an O vacancy with added H and F near the interface of amorphous Al2O3 on amorphous InGaZnO4, 0.4 Å into the amorphous Al2O3 from interface 2 by r²SCAN (remark: one site in one model; includes a wider rearrangement of the stack; an unsure charge correction; a lower structure may be missing; not checked against measurements) → binding energy (positive if bound) relative to a free H atom and a free F atom (charge +2 before and after) 8.24 eV, binding energy (positive if bound) relative to a free H atom and a free F atom (Fermi level at the VBM of amorphous InGaZnO4) 8.24 eV, binding energy (positive if bound) relative to a free H atom and a free F atom (Fermi level at mid-gap of amorphous InGaZnO4) 8.24 eV, binding energy (positive if bound) relative to a free H atom and a free F atom (Fermi level at the CBM of amorphous InGaZnO4) 8.24 eV